Relaxed structures from a DFT study of these cases:
- the reaction Zr(tfac)3* + F* + Htfac(g) → Zr(tfac)4* + HF(g) (tfac = trifluoroacetylacetonate) at a top Zr atom (originally bonded to 6 F; already out on the surface, 6.4 Å from its lattice site) on fluorinated monoclinic ZrO2(-111), with 18.0 F per nm²
- the reaction Zr(tfac)4* → Zr vacancy + Zr(tfac)4(g) (tfac = trifluoroacetylacetonate) at a top Zr atom (originally bonded to 6 F; already out on the surface, 6.4 Å from its lattice site) on fluorinated monoclinic ZrO2(-111), with 18.0 F per nm²
- the reaction Zr* + 4 F* → Zr vacancy + ZrF4(g) at a top Zr atom (originally bonded to 6 F; already out on the surface, 6.4 Å from its lattice site) on fluorinated monoclinic ZrO2(-111), with 18.0 F per nm²
- the reaction Zr* + 4 F* + 4 Htfac(g) → Zr vacancy + Zr(tfac)4(g) + 4 HF(g) (tfac = trifluoroacetylacetonate) at a top Zr atom (originally bonded to 6 F; already out on the surface, 6.4 Å from its lattice site) on fluorinated monoclinic ZrO2(-111), with 18.0 F per nm²
- a top Zr atom (originally bonded to 6 F; already out on the surface, 6.4 Å from its lattice site) carrying 3 tfac (the surface has 3 F fewer; tfac = trifluoroacetylacetonate) on fluorinated monoclinic ZrO2(-111), with 18.0 F per nm²
- a top Zr atom (originally bonded to 6 F; already out on the surface, 6.4 Å from its lattice site) carrying 4 tfac (the surface has 4 F fewer; tfac = trifluoroacetylacetonate) on fluorinated monoclinic ZrO2(-111), with 18.0 F per nm²

They can include metastable forms and reference structures, such as a clean host or a free molecule. Learned potentials proposed many of the starting structures, and made any amorphous part.

A slab (C20F56H16O56Zr36), relaxed in r2SCAN+rVV10 with the first 48 atoms held:
184
Lattice="11.9703 0 0 -4.9808 11.1149 0 0 0 30" pbc="T T F"
F 9.416 1.998 6.005
F 3.769 5.708 6.004
F -1.879 9.416 6
F 6.556 1.361 6.582
F 0.907 5.067 6.582
F 7.224 8.771 6.582
F 2.499 2.951 6.812
F 8.819 6.657 6.812
F 3.168 10.36 6.813
F -0.054 2.424 6.918
F 6.268 6.127 6.92
F 0.618 9.832 6.919
F 1.662 0.015 7.116
F 7.983 3.722 7.116
F 2.332 7.427 7.116
F 10.669 0.321 7.457
F 5.018 4.027 7.457
F -0.633 7.733 7.457
Zr 9.733 2.516 7.792
Zr 4.082 6.221 7.793
Zr -1.568 9.925 7.79
O 4.276 0.652 7.855
O -1.375 4.358 7.854
O 4.945 8.062 7.856
Zr 6.382 0.217 8.083
Zr 0.73 3.923 8.081
Zr 7.05 7.628 8.082
Zr 3.832 2.529 8.253
Zr -1.818 6.235 8.253
Zr 4.502 9.94 8.254
F 8.421 0.907 8.529
F 2.77 4.612 8.528
F -2.88 8.319 8.529
Zr 0.496 0.382 8.725
Zr 6.815 4.087 8.724
Zr 1.165 7.793 8.724
F 1.828 2.098 8.913
F 8.149 5.802 8.914
F 2.499 9.507 8.915
O 5.924 2.207 8.965
O 0.273 5.912 8.964
O 6.593 9.617 8.966
O -0.662 2.122 9.224
O 5.658 5.827 9.225
O 0.008 9.533 9.225
O 8.57 3.279 9.473
O 2.92 6.984 9.473
O -2.73 10.69 9.473
O 3.849 2.968 10.206
O -1.801 6.67 10.196
O 4.529 10.404 10.199
O 1.007 3.937 10.528
O 7.343 7.633 10.548
O 6.675 0.246 10.561
O 0.226 0.31 10.817
O 6.558 4.006 10.829
O 0.895 7.71 10.84
Zr 6.207 9.428 11.137
Zr 5.545 2.042 11.162
Zr -0.094 5.733 11.153
O 4.912 7.857 11.221
O 4.251 0.46 11.274
Zr -0.259 2.359 11.285
O -1.409 4.156 11.296
Zr 6.042 6.074 11.358
Zr 0.4 9.777 11.356
Zr 8.618 3.549 11.493
Zr 2.965 7.25 11.526
Zr -2.68 11.009 11.514
O 4.098 5.435 11.611
O -1.561 9.165 11.622
O 9.758 1.743 11.651
Zr 8.448 0.149 11.79
Zr 2.805 3.85 11.814
Zr -2.842 7.564 11.768
O 1.759 1.915 12.077
O 8.106 5.575 12.113
O 2.457 9.31 12.068
O -3.953 9.417 12.311
O 7.342 2.006 12.38
O 1.682 5.671 12.351
O 4.486 2.875 12.708
O -1.182 6.609 12.672
O 5.142 10.214 12.696
F -0.176 2.855 13.33
O 6.11 6.543 13.412
O 0.509 10.189 13.423
O 3.334 7.46 13.616
O 2.711 0.036 13.698
F 8.873 3.736 13.676
O 8.117 0.045 13.931
O -3.238 7.49 13.933
O 2.468 3.742 13.974
F 0.788 7.629 14.039
O 0.181 0.23 14.053
Zr 7.713 5.52 14.221
Zr 2.239 9.222 14.199
Zr 1.419 1.823 14.284
O 6.474 3.908 14.351
Zr -3.489 9.562 14.428
F 0.043 5.288 14.535
Zr 7.578 2.06 14.637
Zr 2.06 5.78 14.641
Zr -1.223 7.023 14.71
Zr 5.299 10.955 14.661
F 9.773 1.766 14.797
Zr 4.539 3.38 14.767
F 6.479 8.884 14.788
O 5.659 1.501 14.865
O 4.126 5.405 15.009
O -1.528 9.035 14.984
Zr 4.941 7.222 15.116
Zr -0.57 10.927 15.055
F 4.102 9.283 15.274
F 3.214 1.702 15.411
F 9.43 5.608 15.449
F 6.791 6.346 15.838
F 2.517 7.524 15.814
F 1.153 9.848 15.813
F 0.593 2.433 15.882
F -3.332 10.573 16.113
F 8.121 3.259 16.218
F 7.815 0.948 16.409
F 1.831 5.06 16.397
F -0.309 7.046 16.425
F 5.857 10.752 16.478
O 4.565 3.423 16.831
F 4.932 7.51 17.009
O -0.656 11.087 17.125
H 2.073 3.084 17.497
H -2.456 9.254 17.794
C 4.041 3.829 17.927
H -0.854 8.527 17.859
H -0.054 4.737 17.997
Zr 7.987 2.231 18.231
O 6.926 4.169 18.195
F 0.571 1.148 18.272
C 2.736 3.255 18.339
H 2.331 8.585 18.277
C -1.518 9.244 18.35
C -0.886 10.589 18.275
O 9.926 1.361 18.374
O 9.473 3.812 18.368
H -1.108 6.024 18.511
C 4.699 4.753 18.748
O 7.634 0.122 18.8
O 5.909 1.87 18.782
H 2.942 2.28 18.796
C 6.076 4.9 18.762
F 7.475 6.801 18.845
C 10.405 0.302 18.893
C -0.614 5.114 18.857
F -4.472 10.234 19.026
C -0.05 0.336 19.118
H 2.245 3.875 19.087
C 3.347 10.231 19.12
C -1.652 4.12 19.248
C 2.626 8.932 19.273
C 4.741 10.297 19.296
H -1.706 8.936 19.375
C 4.4 0.149 19.467
H 4.114 5.3 19.472
C 5.225 1.251 19.64
C 6.7 6.018 19.612
H 5.284 9.431 19.642
H 0.065 5.351 19.673
H 3.254 8.17 19.729
H 1.716 9.084 19.856
F 5.791 6.803 20.211
O 8.264 2.379 20.297
F 0.2 0.789 20.371
H -1.007 10.846 20.369
C 10.291 3.586 20.562
F 7.484 5.495 20.571
C 9.258 2.794 20.99
C 5.325 1.745 21.104
F 5.739 3.008 21.174
H -0.911 3.869 21.264
F 4.124 1.682 21.713
F 6.168 0.972 21.804
C 9.196 2.327 22.443
F 9.098 0.991 22.494
F 10.279 2.687 23.144
F 8.12 2.843 23.054

A slab (C20F56H16O56Zr36), relaxed in r2SCAN+rVV10 with the first 48 atoms held:
184
Lattice="11.9703 0 0 -4.9808 11.1149 0 0 0 30" pbc="T T F"
F 9.416 1.998 6.005
F 3.769 5.708 6.004
F -1.879 9.416 6
F 6.556 1.361 6.582
F 0.907 5.067 6.582
F 7.224 8.771 6.582
F 2.499 2.951 6.812
F 8.819 6.657 6.812
F 3.168 10.36 6.813
F -0.054 2.424 6.918
F 6.268 6.127 6.92
F 0.618 9.832 6.919
F 1.662 0.015 7.116
F 7.983 3.722 7.116
F 2.332 7.427 7.116
F 10.669 0.321 7.457
F 5.018 4.027 7.457
F -0.633 7.733 7.457
Zr 9.733 2.516 7.792
Zr 4.082 6.221 7.793
Zr -1.568 9.925 7.79
O 4.276 0.652 7.855
O -1.375 4.358 7.854
O 4.945 8.062 7.856
Zr 6.382 0.217 8.083
Zr 0.73 3.923 8.081
Zr 7.05 7.628 8.082
Zr 3.832 2.529 8.253
Zr -1.818 6.235 8.253
Zr 4.502 9.94 8.254
F 8.421 0.907 8.529
F 2.77 4.612 8.528
F -2.88 8.319 8.529
Zr 0.496 0.382 8.725
Zr 6.815 4.087 8.724
Zr 1.165 7.793 8.724
F 1.828 2.098 8.913
F 8.149 5.802 8.914
F 2.499 9.507 8.915
O 5.924 2.207 8.965
O 0.273 5.912 8.964
O 6.593 9.617 8.966
O -0.662 2.122 9.224
O 5.658 5.827 9.225
O 0.008 9.533 9.225
O 8.57 3.279 9.473
O 2.92 6.984 9.473
O -2.73 10.69 9.473
O 3.855 2.956 10.212
O -1.813 6.65 10.205
O 4.526 10.387 10.199
O 1.01 3.941 10.548
O 6.679 0.25 10.551
O 7.33 7.644 10.564
O 0.224 0.308 10.828
O 6.55 4 10.827
O 0.888 7.695 10.833
Zr 5.568 2.02 11.152
Zr -0.127 5.738 11.153
Zr 6.208 9.45 11.174
O 4.251 0.461 11.259
Zr -0.258 2.356 11.305
O -1.404 4.149 11.333
O 4.904 7.865 11.251
Zr 0.384 9.782 11.335
Zr 6.03 6.074 11.352
Zr 8.611 3.546 11.495
Zr 2.971 7.254 11.494
Zr -2.692 10.984 11.544
O 9.754 1.755 11.569
O 4.069 5.422 11.603
O -1.568 9.148 11.588
Zr 8.469 0.167 11.783
Zr 2.801 3.806 11.802
Zr -2.861 7.586 11.79
O 2.441 9.29 12.036
O 1.767 1.897 12.094
O 8.076 5.588 12.092
O 7.362 2.015 12.392
O 1.673 5.676 12.376
O -3.975 9.419 12.361
O 4.524 2.864 12.721
O -1.173 6.581 12.702
O 5.131 10.281 12.713
F -0.105 2.828 13.374
O 6.019 6.467 13.415
O 0.459 10.179 13.395
O 2.727 0.042 13.649
O 3.292 7.414 13.623
F 8.87 3.787 13.674
O -3.25 7.482 13.899
O 3.058 11.109 13.86
O 2.494 3.751 13.958
F 0.756 7.619 14.091
Zr 2.177 9.246 14.128
O 0.125 0.192 14.226
Zr 7.682 5.553 14.179
Zr 1.447 1.708 14.342
F 9.825 1.753 14.375
O 6.523 3.873 14.379
Zr 2.106 5.759 14.451
F 6.245 8.86 14.645
Zr -3.599 9.532 14.627
Zr 7.641 2.026 14.692
Zr 4.612 3.369 14.717
F 0.159 5.288 14.726
Zr -1.259 7.063 14.733
Zr 5.162 10.921 14.779
O 5.761 1.422 14.903
O -1.509 9.049 14.979
O 4.066 5.332 15.129
Zr -0.64 10.929 15.055
Zr 4.88 7.193 15.189
F 3.36 1.806 15.369
F 9.409 5.581 15.378
F 3.944 9.233 15.355
F 6.725 6.322 15.82
F 2.496 7.264 15.841
F 1.107 9.809 15.777
F -2.999 11.068 15.926
F 0.904 2.557 15.973
H -1.247 3.372 16.006
F 8.465 0.732 16.114
F -3.793 8.601 16.312
O 8.057 3.324 16.427
F -0.569 6.873 16.531
F 5.883 10.74 16.558
F 5.015 3.221 16.792
C 10.362 3.171 17.017
H 10.322 2.085 17.13
F 1.494 5.212 17.114
F 4.863 7.492 17.065
C 9.007 3.745 17.167
O -0.754 11.039 17.185
H -0.898 3.587 17.725
H 1.8 10.233 17.715
H -1.984 8.462 17.8
H -0.229 8.627 17.758
C 8.838 4.815 18.09
C -1.314 10.416 18.131
O 6.475 4.932 18.222
F 1.624 7.092 18.25
C 1.549 5.766 18.349
C -1.125 8.956 18.268
H 3.494 10.241 18.282
O 3.683 4.766 18.386
O 6.248 1.444 18.549
H -2.223 5.245 18.487
C 7.647 5.364 18.488
C 2.464 10.501 18.528
F 7.141 7.655 18.748
C 7.319 0.83 18.867
Zr 5.298 3.355 18.88
O 3.605 2.153 19.045
F 0.394 5.469 18.961
C 2.761 5.215 19.111
C -2.189 11.043 19.056
H -1.118 8.656 19.316
C 2.761 1.255 19.368
C 7.64 6.603 19.394
H 2.185 9.921 19.416
C 8.342 1.449 19.61
F 0.976 2.76 19.622
H -2.881 10.387 19.567
H 9.276 0.933 19.774
F -3.101 6.933 19.831
O 7.005 3.304 20.216
C 1.625 1.77 20.255
C 8.083 2.636 20.256
C 2.718 5.29 20.495
F 6.872 6.38 20.474
F 0.728 0.831 20.571
O 4.69 4.055 20.778
F 10.364 2.796 20.929
H 1.868 5.753 20.972
C 9.12 3.179 21.247
F 9.1 4.513 21.303
C 3.722 4.719 21.275
F 2.106 2.273 21.411
F 8.852 2.716 22.483
C 3.709 4.837 22.762
H 2.834 5.367 23.127
H 4.615 5.36 23.076
H 3.75 3.838 23.199

A slab (C20F56H16O56Zr36), relaxed in r2SCAN+rVV10 with the first 48 atoms held:
184
Lattice="11.9703 0 0 -4.9808 11.1149 0 0 0 30" pbc="T T F"
F 9.416 1.998 6.005
F 3.769 5.708 6.004
F -1.879 9.416 6
F 6.556 1.361 6.582
F 0.907 5.067 6.582
F 7.224 8.771 6.582
F 2.499 2.951 6.812
F 8.819 6.657 6.812
F 3.168 10.36 6.813
F -0.054 2.424 6.918
F 6.268 6.127 6.92
F 0.618 9.832 6.919
F 1.662 0.015 7.116
F 7.983 3.722 7.116
F 2.332 7.427 7.116
F 10.669 0.321 7.457
F 5.018 4.027 7.457
F -0.633 7.733 7.457
Zr 9.733 2.516 7.792
Zr 4.082 6.221 7.793
Zr -1.568 9.925 7.79
O 4.276 0.652 7.855
O -1.375 4.358 7.854
O 4.945 8.062 7.856
Zr 6.382 0.217 8.083
Zr 0.73 3.923 8.081
Zr 7.05 7.628 8.082
Zr 3.832 2.529 8.253
Zr -1.818 6.235 8.253
Zr 4.502 9.94 8.254
F 8.421 0.907 8.529
F 2.77 4.612 8.528
F -2.88 8.319 8.529
Zr 0.496 0.382 8.725
Zr 6.815 4.087 8.724
Zr 1.165 7.793 8.724
F 1.828 2.098 8.913
F 8.149 5.802 8.914
F 2.499 9.507 8.915
O 5.924 2.207 8.965
O 0.273 5.912 8.964
O 6.593 9.617 8.966
O -0.662 2.122 9.224
O 5.658 5.827 9.225
O 0.008 9.533 9.225
O 8.57 3.279 9.473
O 2.92 6.984 9.473
O -2.73 10.69 9.473
O 3.857 2.964 10.213
O -1.811 6.659 10.209
O 4.525 10.378 10.202
O 6.679 0.246 10.545
O 1.012 3.949 10.544
O 7.336 7.641 10.579
O 0.224 0.306 10.828
O 6.549 4.003 10.826
O 0.89 7.7 10.829
O 4.248 0.465 11.249
Zr 5.569 2.018 11.156
Zr -0.137 5.741 11.158
Zr 6.213 9.452 11.182
Zr -0.262 2.362 11.292
O -1.41 4.146 11.309
O 4.909 7.865 11.271
Zr 0.39 9.782 11.327
Zr 6.041 6.071 11.35
Zr 8.608 3.537 11.495
Zr 2.973 7.265 11.492
Zr -2.693 10.983 11.539
O 9.756 1.751 11.574
O 4.07 5.435 11.615
O -1.559 9.147 11.597
Zr 8.467 0.166 11.788
Zr 2.803 3.813 11.797
Zr -2.846 7.58 11.812
O 2.439 9.287 12.048
O 1.757 1.907 12.082
O 8.09 5.574 12.099
O 7.353 2.012 12.384
O 1.67 5.688 12.366
O -3.964 9.415 12.368
O 4.529 2.882 12.729
O -1.173 6.548 12.727
O 5.143 10.293 12.721
F -0.112 2.872 13.348
O 6.056 6.443 13.415
O 0.475 10.237 13.374
O 2.712 0.071 13.626
F 8.866 3.752 13.673
O 3.291 7.433 13.657
O -3.234 7.47 13.921
O 3.056 11.104 13.855
O 2.475 3.758 13.956
F 0.736 7.653 14.024
Zr 7.732 5.53 14.189
Zr 2.166 9.261 14.155
O 0.157 0.192 14.256
Zr 1.427 1.747 14.311
F 9.863 1.747 14.419
Zr 2.127 5.776 14.418
O 6.558 3.871 14.499
F 6.273 8.842 14.589
Zr -3.579 9.539 14.636
Zr 7.665 1.99 14.748
Zr 4.633 3.366 14.734
Zr -1.242 7.08 14.792
Zr 5.185 10.904 14.801
O 5.753 1.462 14.917
F 0.207 5.373 14.926
O -1.494 9.065 14.905
O 4.096 5.358 15.047
Zr -0.656 10.943 14.983
Zr 4.948 7.192 15.124
F 3.326 1.814 15.327
F 9.446 5.548 15.381
F 3.958 9.176 15.359
F 6.763 6.31 15.828
F 1.073 9.815 15.774
F 0.758 2.536 15.932
F 2.291 7.185 15.896
F -2.857 10.998 15.962
F 8.57 0.582 16.068
F -3.795 8.584 16.298
O 8.096 3.06 16.509
F 5.97 10.587 16.535
H 2.148 4.116 16.742
F -0.699 7.086 16.653
F 4.482 0.22 17.015
O 4.605 3.387 16.973
F 4.787 7.294 17.031
H -1.438 4.178 17.078
H 2.818 5.698 17.314
C 8.817 3.024 17.574
C 2.653 4.645 17.555
H 9.175 5.116 17.676
C 9.724 4.185 17.816
C 3.972 4.017 17.861
O 6.896 0.647 18.17
H 1.999 4.613 18.423
C 8.848 1.992 18.518
H 0.724 6.908 18.499
H -2.875 7.694 18.582
C 7.997 0.914 18.718
F 0.439 2.736 18.711
H 7.463 8.411 18.713
H -1.816 4.151 18.813
O -1.656 9.832 18.865
Zr 4.875 0.253 19.026
H 2.34 7.407 18.956
C -3.503 8.386 19.137
O 0.861 9.488 19.098
C -2.884 9.742 19.142
O 3.051 1.355 19.213
H 9.651 2.076 19.235
C 4.449 4.215 19.193
F 3.627 9.816 19.297
C 1.34 7.215 19.352
C 1.852 1.011 19.501
C -3.663 10.866 19.509
O 5.516 2.139 19.627
H 4.064 5.088 19.703
C 0.938 2.191 19.836
H -4.705 10.729 19.756
C 3.455 11.036 19.818
C 5.154 3.324 19.946
C 0.776 8.489 19.868
H 1.362 6.429 20.104
H -3.584 8.052 20.178
F 9.571 0.253 20.442
F 1.608 3.158 20.485
F -0.103 1.835 20.601
F 2.494 10.954 20.766
O -0.361 10.879 21.055
C 0.187 8.567 21.152
C 5.528 3.681 21.384
F 6.862 3.606 21.536
F 5.147 4.917 21.736
C -0.31 9.75 21.65
H 0.174 7.69 21.779
F 4.971 2.816 22.24
F -2.224 10.044 22.973
C -0.904 9.802 23.058
F -0.741 8.655 23.729
F -0.349 10.785 23.77

A slab (C20F56H16O56Zr36), relaxed in r2SCAN+rVV10 with the first 48 atoms held:
184
Lattice="11.9703 0 0 -4.9808 11.1149 0 0 0 30" pbc="T T F"
F 9.416 1.998 6.005
F 3.769 5.708 6.004
F -1.879 9.416 6
F 6.556 1.361 6.582
F 0.907 5.067 6.582
F 7.224 8.771 6.582
F 2.499 2.951 6.812
F 8.819 6.657 6.812
F 3.168 10.36 6.813
F -0.054 2.424 6.918
F 6.268 6.127 6.92
F 0.618 9.832 6.919
F 1.662 0.015 7.116
F 7.983 3.722 7.116
F 2.332 7.427 7.116
F 10.669 0.321 7.457
F 5.018 4.027 7.457
F -0.633 7.733 7.457
Zr 9.733 2.516 7.792
Zr 4.082 6.221 7.793
Zr -1.568 9.925 7.79
O 4.276 0.652 7.855
O -1.375 4.358 7.854
O 4.945 8.062 7.856
Zr 6.382 0.217 8.083
Zr 0.73 3.923 8.081
Zr 7.05 7.628 8.082
Zr 3.832 2.529 8.253
Zr -1.818 6.235 8.253
Zr 4.502 9.94 8.254
F 8.421 0.907 8.529
F 2.77 4.612 8.528
F -2.88 8.319 8.529
Zr 0.496 0.382 8.725
Zr 6.815 4.087 8.724
Zr 1.165 7.793 8.724
F 1.828 2.098 8.913
F 8.149 5.802 8.914
F 2.499 9.507 8.915
O 5.924 2.207 8.965
O 0.273 5.912 8.964
O 6.593 9.617 8.966
O -0.662 2.122 9.224
O 5.658 5.827 9.225
O 0.008 9.533 9.225
O 8.57 3.279 9.473
O 2.92 6.984 9.473
O -2.73 10.69 9.473
O 3.855 2.956 10.216
O -1.816 6.65 10.211
O 4.525 10.374 10.196
O 6.674 0.251 10.541
O 1.01 3.947 10.543
O 7.33 7.634 10.569
O 0.222 0.303 10.828
O 6.548 4.004 10.822
O 0.886 7.694 10.833
Zr 5.57 2.02 11.146
Zr -0.132 5.744 11.165
Zr 6.216 9.441 11.17
O 4.25 0.468 11.273
Zr -0.262 2.359 11.288
O -1.406 4.15 11.328
O 4.905 7.863 11.282
Zr 0.38 9.782 11.334
Zr 6.032 6.071 11.353
Zr 8.608 3.548 11.493
Zr 2.963 7.25 11.501
Zr -2.694 10.972 11.547
O 9.752 1.756 11.566
O 4.061 5.425 11.59
O -1.565 9.144 11.581
Zr 8.464 0.173 11.765
Zr 2.79 3.822 11.796
Zr -2.852 7.576 11.811
O 2.43 9.284 12.038
O 1.766 1.899 12.073
O 8.079 5.577 12.104
O 7.351 2.029 12.38
O 1.665 5.675 12.384
O -3.966 9.399 12.359
O 4.551 2.91 12.736
O -1.162 6.585 12.727
O 5.142 10.298 12.698
F -0.114 2.838 13.347
O 6.023 6.413 13.424
O 0.447 10.193 13.395
O 2.714 0.038 13.642
O 3.268 7.399 13.642
F 8.858 3.768 13.677
O 3.04 11.113 13.809
O 2.477 3.742 13.945
O -3.253 7.457 13.92
Zr 2.156 9.265 14.13
O 0.176 0.151 14.232
Zr 7.697 5.529 14.199
F 0.776 7.608 14.169
Zr 1.433 1.714 14.288
F 9.863 1.74 14.403
Zr 2.118 5.74 14.481
O 6.556 3.849 14.571
F 6.256 8.806 14.562
Zr 7.669 1.988 14.726
Zr 4.618 3.321 14.711
Zr -3.589 9.501 14.653
Zr 5.184 10.888 14.748
F 0.145 5.304 14.775
Zr -1.256 7.038 14.797
O 5.747 1.454 14.919
O -1.497 9.025 14.942
O 4.122 5.295 15.105
Zr -0.663 10.905 15.068
Zr 4.89 7.183 15.161
F 3.313 1.787 15.31
F 3.947 9.203 15.298
F 9.373 5.586 15.458
F 6.711 6.263 15.844
F 1.087 9.812 15.79
F 0.699 2.374 15.937
F 2.582 7.153 15.927
F 8.542 0.537 16.016
F -2.805 10.939 15.993
F -3.829 8.561 16.325
H -1.161 3.771 16.45
O 8.265 3.048 16.459
F 5.984 10.587 16.474
F 1.901 4.64 16.571
F -0.569 7.002 16.601
F 4.575 0.373 17.04
F 5.003 7.613 17.018
O 4.242 3.205 17.24
C 9.128 2.882 17.401
C -1.656 3.783 17.422
H -1.973 4.813 17.597
C 3.952 4.351 17.827
C 2.475 4.733 17.847
H 0.399 1.208 17.901
O 6.875 0.96 18.04
H 7.446 6.21 18.098
H -0.944 3.49 18.19
F 2.244 5.952 18.286
C 9.049 1.877 18.371
C 8.038 0.945 18.534
C 4.817 5.148 18.493
F 4.123 9.967 18.531
H 7.037 10.697 18.542
F 1.775 3.873 18.575
C 0.615 0.496 18.697
O 2.831 1.265 18.699
C 2.081 0.254 18.761
Zr 4.972 1.596 18.772
O 6.387 3.454 18.823
C 6.148 4.678 18.769
H 4.515 6.135 18.807
H -3.065 9.214 18.874
H 9.93 1.741 18.982
C 7.234 5.665 19.024
F 0.482 8.184 19.048
C -2.4 10.058 18.973
C 3.448 10.797 19.338
H 8.133 5.17 19.385
C -1.114 9.881 19.405
H 0.321 0.951 19.649
F -1.523 7.531 19.553
O -0.245 10.8 19.616
H 6.895 6.416 19.741
C -0.602 8.486 19.762
F 2.407 10.14 19.824
O 4.005 2.844 20.223
F 4.266 11.104 20.373
O 6.277 1.521 20.558
F 3 5.283 21.066
F -0.262 8.44 21.066
C 4.295 3.327 21.36
C 6.378 2.133 21.653
C 3.206 4.257 21.904
H 8.466 2.188 21.97
F 2.05 3.589 22.023
C 5.422 3.072 22.106
C 7.576 1.821 22.49
H 7.688 0.74 22.571
H 5.545 3.542 23.068
F 3.515 4.766 23.105
H 7.523 2.274 23.477
